Computed values

1. Zr4CB3 (P2/m, #10): hybrid DFT (HSE06) E_form -0.6 eV/atom
2. LuHCl (R-3m, #166): rVV10 E_form -1.5 eV/atom
3. BaSrAuAs (F-43m, #216): DFT (LDA) E_form -1.0 eV/atom
4. Ir3Te8 (R-3, #148): DFT (LDA) (remark: doubtful: it includes the strain energy of another functional's geometry) E_form -0.2 eV/atom
5. GaInAs2 (R-3m, #166): DFT (r2SCAN) E_form -0.1 eV/atom
6. LaHI2 (R3m, #160): optB88-vdW E_form -1.6 eV/atom
7. Na3CdH5 (I4/mcm, #140): mBEEF E_form -0.1 eV/atom
8. In5NP4 (Imm2, #44): DFT-PBEsol E_form -0.1 eV/atom
9. BeHg3S2Te2 (R3m): DFT (r2SCAN) E_form -0.3 eV/atom
10. RbCs2K2F5 (C2/m): DFT (r2SCAN) E_form -2.9 eV/atom
11. As2OSe2 (P21, #4): r2SCAN+D4 (remark: doubtful: it includes the strain energy of another functional's geometry) E_form -0.5 eV/atom
12. PbBe2ZnSe4 (Pm, #6): SCAN (remark: doubtful: it includes the strain energy of another functional's geometry) E_form -0.6 eV/atom
13. Y4Te3Se3S (C2, #5): DFT (LDA) (remark: doubtful: it includes the strain energy of another functional's geometry) E_form -1.6 eV/atom
14. Y2Au2Te (P-6m2, #187): DFT-PBEsol E_form -0.9 eV/atom
15. HfZrS3Te (P3m1, #156): RPA@r2SCAN (remark: doubtful: it includes the strain energy of another functional's geometry) E_form -1.6 eV/atom
16. SrHN (I4mm, #107): DFT-PBEsol E_form -0.8 eV/atom